Calculated properties

| Compound | System | Method | Remark | Result |
|---|---|---|---|---|
| gas-phase SnH3(CH3) + AlH3 ligand-exchange product complex before dissociation into SnH4 and AlH2(CH3) | spin multiplicity 1 | ωB97X-D3(BJ) | - | d(Al–C) for the bond formed by the reaction 1.96 angstrom; bond order (Mayer) of the Al–C bond formed on going from reactants to products 1.07 |
| H_i defect in amorphous In-W-Zn oxide, cation ratio In:W:Zn = 3:1:2 | realization no. 1 of the 155-atom cell, electron chemical potential at the CBM, atomic reference ½H2 | hybrid DFT (HSE06) | a learned potential made the glass; the activation energy is too high, to judge by measurements on In-Ga-Zn oxides | E_f + Em (lowest formation energy, long-range migration barrier), q = +1 0.58 eV |